{"compound": "rhombohedral K3LuI6", "space_group": "R3, rhombohedral", "method": "r²SCAN+rVV10", "formation energy [eV/atom]": -1.6}
{"compound": "rhombohedral La2N", "space_group": "R-3m, rhombohedral", "method": "r2SCAN meta-GGA", "volume [Å³/atom]": 27}
{"compound": "TiC/AlN/GaN stack at −1% strain with a 10-ML-thick barrier and In in monolayer 2 of the channel", "method": "Our DFT code (LDA)", "remark": "planes in order from the GaN", "sheet density [10¹²/cm²]": 9.27, "mean barrier height [eV]": 2.36, "least buckling of a nitride plane [Å]": 0.57, "depth of the electron gas [Å]": 3.52, "subband splitting [eV]": 0.919}
{"compound": "trigonal NiInAsO6", "space_group": "P312, trigonal", "system": "(11-20) face", "method": "band alignment in G0W0 (on r²SCAN's bands)", "ionisation energy by G0W0 [eV]": 8.93, "electron affinity by G0W0 at the most stable face [eV]": 6.23}
{"compound": "SiO2: α-quartz with 1 F, 1 N and 3 H added, in charge state −1, structure 873466", "method": "Our DFT code (PBEsol)", "energy from the start [eV]": -1.04}
{"compound": "W–6Os strained −0.6% glide, +1% normal", "method": "PBE in a virtual crystal", "remark": "counted from the easy core", "energy of the hard core [meV per b]": 124}
{"compound": "Sn in Al48N48 at +1% strain", "method": "HSE (32% exact exchange)", "energy over the unstrained binaries [meV per cation]": -2}
{"compound": "rhombohedral Ca2YAcNi8", "space_group": "R3m, rhombohedral", "method": "r2SCAN meta-GGA", "formation energy [eV/atom]": -0.2}
{"compound": "tetragonal NdFeSi", "space_group": "P4/nmm, tetragonal", "system": "no spin", "method": "r2SCAN meta-GGA", "density [g/cm³]": 6.61, "states at Fermi level [per eV per atom]": 0.942}
{"compound": "tetragonal SrPd2As2", "space_group": "P4/mmm, tetragonal", "method": "r2SCAN meta-GGA", "formation energy [eV/atom]": -0.8}
{"compound": "Pt2PbBi2Sb", "space_group": "Pm", "method": "r²SCAN+rVV10", "net magnetic moment [μB/atom]": 0.0}
{"compound": "In in Si(001) exposed to Br at Δμ_Br = −0.68 eV", "method": "Our DFT code (LDA)", "surface energy [J/m²]": 0.947, "mean surface stress [N/m]": 0.284, "distance to a phase boundary [eV]": 0.43, "segregation energy [eV]": -0.868}
{"compound": "CuAlS2 grown at 400 °C (anion share 1, Cu share 0.1) with Mg at a doping level of 10^19 cm⁻³", "method": "VASP (PBEsol)", "log10 of the holes per cm³": 19.35, "log10 of the compensating charge per cm³": 16.3, "supersaturation [eV]": 0.0662}
{"compound": "hexagonal Hf2S", "space_group": "P6_3/mmc, hexagonal", "method": "r2SCAN meta-GGA", "formation energy [eV/atom]": -1.1}
{"compound": "orthorhombic V2Si2O9", "space_group": "Pmn2_1, orthorhombic", "method": "r2SCAN meta-GGA", "formation energy [eV/atom]": -2.7}
{"compound": "C in a 10 nm thick Ga20In16N36 layer", "method": "HSE06 multiphonon and radiative capture coefficients in Shockley-Read-Hall statistics", "log10 of the SRH lifetime [s]": -8.02}